1. CrTeI (P41212): r2SCAN+rVV10 ΔH_f -0.50 eV atom⁻¹
2. ZnGa2As2 (Pm): r2SCAN+rVV10 density 5.63 g/cc, formation energy with respect to competing phases 28 meV atom⁻¹, cohesion energy 3.10 eV atom⁻¹, Fermi-level density of states 0.06 per eV per atom
3. orthorhombic Al4FeZr (Cmme): r2SCAN atomic volume 15.6 Å3/atom
4. orthorhombic Fe2Ga2Te5 (Pmn21): r2SCAN+rVV10 atomic volume 28.4 Å3/atom